Calculated properties

r2SCAN predicts that LaCoAl2 in #63 has a K_0 of 73 GPa.
PBE gives LiAlTe2 in #122 a heat of formation of -0.72 eV per atom.
r2SCAN+rVV10 predicts that Y2SnSe5 in #38 has a magnetic moment of 0.00 Bohr magnetons per atom.
PBE gives LiCaAs in #62 (spin-paired calculation) a density of 3.25 g/cm^3 and a cohesion energy of 3.23 eV per atom.